BiSc₆O₁₂ (R-3) by SG4 → density of states within about 0.4 eV of the Fermi level 0.571 states/eV per atom
Zr4GaC3 (P63/mmc) by r2SCAN meta-GGA → density of states within about 0.4 eV of the Fermi level 0.212 states/eV per atom
InRhLa (P31m) by HSE06 hybrid DFT → density of states within about 0.4 eV of the Fermi level 0.604 states/eV per atom
1T-NbSe2 (P-3m1), Zr substituting for Nb, 11.1% Zr by SG4 → density of states within about 0.4 eV of the Fermi level 0.539 states/eV per atom
Ru₁₂Zr₂Si₇ (P-6), neutral vacancy on the silicon sublattice (3-fold site), 42 atoms per supercell by r2SCAN meta-GGA → density of states within about 0.4 eV of the Fermi level 0.747 states/eV per atom
Sr2Pt4Ga3Bi (C222) by DFT (PBEsol) → density of states within about 0.4 eV of the Fermi level 0.457 states/eV per atom
Ni₅CoFe₅Mn (P4mm), copper at the nickel position (site 2 of 5), x_Cu = 5% by DFT (PBEsol) → density of states within about 0.4 eV of the Fermi level 0.995 states/eV per atom, spin polarisation near the Fermi level -8.04 %, net spin moment of the cell 63.16 μB, largest spin moment on one atom 2.538 μB
L12 Pt3In (Pm-3m), Ta substituting for In, 1 in 8 by WC → density of states within about 0.4 eV of the Fermi level 0.621 states/eV per atom
pyrite-type RuO₂, aluminum at the ruthenium position, 1 in every 8 substituted by HSE06 hybrid DFT → density of states within about 0.4 eV of the Fermi level 0.265 states/eV per atom
GaMo₂C (R3m) by HLE17 → density of states within about 0.4 eV of the Fermi level 0.578 states/eV per atom
Ti6NO (R-3), neutral Ti vacancy, 32-atom cell by DFT (PBEsol) → density of states within about 0.4 eV of the Fermi level 0.826 states/eV per atom
ZrScN₂ (P4/mmm) by MS0 → density of states within about 0.4 eV of the Fermi level 0.212 states/eV per atom
Ta2ZnBr5Cl (Cm) by DFT-LDA (remark: doubtful: the average over energy may be far from the value at the Fermi level itself, and can even change the other way) → density of states within about 0.4 eV of the Fermi level 0.449 states/eV per atom
Al₄TaTi₃ (C2/m) by HISS → density of states within about 0.4 eV of the Fermi level 0.449 states/eV per atom
Ag₇Cr (Fm-3m), neutral silver-on-chromium antisite defect, 32 atoms per supercell by r2SCAN meta-GGA → density of states within about 0.4 eV of the Fermi level 0.283 states/eV per atom, spin polarisation near the Fermi level -4.55 %, net spin moment of the cell 13.52 μB, largest spin moment on one atom 4.160 μB
Ni₇Ca₃Si₂ (R-3m) by DFT-LDA → density of states within about 0.4 eV of the Fermi level 0.576 states/eV per atom
AlIn₂Sb₃ (Pmmn) by HSE06 hybrid DFT → density of states within about 0.4 eV of the Fermi level 0.284 states/eV per atom
Sn₈AuPd (P2/c) by MS2 → density of states within about 0.4 eV of the Fermi level 0.400 states/eV per atom
Ta2Ni2GeSi (Pmc21), Ga substituting for Si, 1 in 4 by r2SCAN+SOC → density of states within about 0.4 eV of the Fermi level 0.558 states/eV per atom
Zn₅Au₄Y₂ (Fmmm), neutral vacancy on the zinc sublattice (site 1 of 3), 33 atoms per supercell by DFT (PBEsol) → density of states within about 0.4 eV of the Fermi level 0.371 states/eV per atom
SnRh₃ (P6₃/mmc) by SCAN → density of states within about 0.4 eV of the Fermi level 0.794 states/eV per atom
AlTi₂N (R3m), neutral vacancy on the titanium sublattice (site 1 of 2), 28 atoms per supercell by DFT-LDA → density of states within about 0.4 eV of the Fermi level 0.478 states/eV per atom
Cr₃Nb₃C (Fd-3m), tantalum at the niobium position, 1 in every 12 substituted by AM05 (remark: doubtful: the average over energy may be far from the value at the Fermi level itself, and can even change the other way) → density of states within about 0.4 eV of the Fermi level 0.820 states/eV per atom
Sn₃AlCa₄ (C2/c), zirconium at the calcium position, 1 in every 16 substituted by HSE12 → density of states within about 0.4 eV of the Fermi level 0.229 states/eV per atom
In6N3PAs2 (P3m1), Mg substituting for In (site 1 of 6), 1 in 18 by HSE03 → density of states within about 0.4 eV of the Fermi level 0.127 states/eV per atom
Ni3In (Pm-3m), Ru substituting for In, 1 in 8 by DFT (PBEsol) → density of states within about 0.4 eV of the Fermi level 1.185 states/eV per atom, spin polarisation near the Fermi level -2.11 %, largest spin moment on one atom 0.029 μB
InAgSe₂ (R-3m), gallium at the indium position, 1 in every 7 substituted by HSE06 hybrid DFT → density of states within about 0.4 eV of the Fermi level 0.167 states/eV per atom
Ta₄Ti (R-3m), hafnium at the titanium position, 1 in every 7 substituted by DFT (PBEsol) → density of states within about 0.4 eV of the Fermi level 1.471 states/eV per atom
L12 TaIr3 (Pm-3m) by AM05 → density of states within about 0.4 eV of the Fermi level 0.408 states/eV per atom
Mo₂Nb (Fd-3m) by HSE06 hybrid DFT → density of states within about 0.4 eV of the Fermi level 0.801 states/eV per atom
alpha-Co₂Si, aluminum at the cobalt position (site 2 of 2), 1 in every 16 substituted by r2SCAN meta-GGA → density of states within about 0.4 eV of the Fermi level 0.581 states/eV per atom, spin polarisation near the Fermi level -26.82 %, net spin moment of the cell 9.13 μB, largest spin moment on one atom 1.035 μB
AlMn₄Ge (Pmc2₁) by DFT-LDA → density of states within about 0.4 eV of the Fermi level 1.065 states/eV per atom, spin polarisation near the Fermi level -7.24 %, largest spin moment on one atom 2.462 μB